Simulation summary

Formula, Symmetry, Case, Theory, Remark, Energy relative to the C2 ordering [meV per atom]
YInCl6, C2/c, -, vdW-DF-cx, -, -7.127
Cd2Zn2HgSTe4, "P1, no. 1", ordered P1 structure with 50% unlike-atom pairs, r2SCAN meta-GGA, -, 12.10
TaHf3SiGe, "Aem2, no. 39", -, vdW-DF3-opt2, doubtful: it includes the strain energy of another functional's geometry, -2.668
Sr3PbCu2O6, P1, Cm order, DFT (PBEsol), -, 5.421
PbCo2La2Ge3Si2, "Ima2, no. 46", -, HSE06 hybrid DFT, doubtful: it includes the strain energy of another functional's geometry, -5.062
SnZnCu2S2Se2, "P1, no. 1", ordered P1 structure with 67% unlike-atom pairs, r2SCAN0, doubtful: it includes the strain energy of another functional's geometry, -2.169
SnHgCu2Se2Te2, "P1, no. 1", ordered P1 structure with 50% unlike-atom pairs, DFT-LDA, doubtful: it includes the strain energy of another functional's geometry, 48.80
Ga2Cu2STe3, "Pc, no. 7", ordered P1 structure with 42% unlike-atom pairs, HSE06 hybrid DFT, -, 9.251
Sn2NbTaZrHf, "Aem2, no. 39", -, HSE06 hybrid DFT, doubtful: it includes the strain energy of another functional's geometry, 0.763
AlGaBAs2P, "P1, no. 1", ordered P1 structure with 50% unlike-atom pairs, r2SCAN meta-GGA, -, -0.560
Mg2Sn2PAs3, Amm2, -, r2SCAN meta-GGA, -, 67.12
Be2Si2P3As, Pm, P1 order with 50% unlike pairs, HSE06 hybrid DFT, -, 82.28
GaInLi2Se2Te2, "Aem2, no. 39", -, HSE06 hybrid DFT, -, 38.74
Al2Ga2PSb3, "P1, no. 1", ordered P1 structure with 50% unlike-atom pairs, DFT (PBEsol), -, 0.000
Ga2Ag2SSe3, "P1, no. 1", ordered P1 structure with 58% unlike-atom pairs, DFT (PBEsol), -, 62.62
CuP2MoSe6, "C2/m, no. 12", -, optPBE-vdW, doubtful: it includes the strain energy of another functional's geometry, 9.494
CdAgCuSiSe2Te2, "Aem2, no. 39", -, B1WC, doubtful: it includes the strain energy of another functional's geometry, 5.698
Zn2Si2PSb2As, P1, P1 order with 67% unlike pairs, DFT (PBEsol), -, -26.14
ZnCdMgSe2S, "P1, no. 1", ordered P1 structure with 56% unlike-atom pairs, HSE06 hybrid DFT, -, -0.148
SnZnCu2Se2Te2, "P1, no. 1", ordered P1 structure with 67% unlike-atom pairs, r2SCAN meta-GGA, doubtful: it includes the strain energy of another functional's geometry, -3.649
Sc3Y3C2, "C2/m, no. 12", ordered C2/m structure with 50% unlike-atom pairs, HSE06 hybrid DFT, doubtful: it includes the strain energy of another functional's geometry, -14.27
Al2Li2SeS3, "Amm2, no. 38", ordered P1 structure with 50% unlike-atom pairs, SG4, doubtful: it includes the strain energy of another functional's geometry, 122.9
ordered Zr0.5Ti0.5N, "P2/m, no. 10", -, SevenNet-0 (machine-learned potential), -, 19.51
Mg2Cd2TeSe3, Pm, -, revM06, doubtful: it includes the strain energy of another functional's geometry, 2.122